Formula	System	Theory	Remark	Energy of the heaped or upright form less the flat-lying form [eV]
a 4-atom Ni cluster on monolayer WSe2	unreacted with the surface	rev-vdW-DF2	the same calculation in r2SCAN+rVV10 missed its lab check; rests on an intact structure that is metastable against reacting with the surface; the flat form isn't level	-0.79